Calculated properties

trigonal Co2 La6 Mn1 (P$\bar{3}$1m); DFT (r2SCAN); heat of formation 0.25 eV per atom